First-principles data

DFT (r2SCAN) predicts that the (1 1 2) facet of triclinic ordered CaGe$_{0.9375}$Si$_{0.0625}$O$_{3}$ in P$\bar{1}$ has a surface energy per unit area of 1.3 J/m².

DFT (PBEsol) predicts that the (1 0 0) facet of cubic Ti$_{7}$TaN$_{8}$ in Fm$\bar{3}$m has a surface energy per unit area of 1.5 J/m².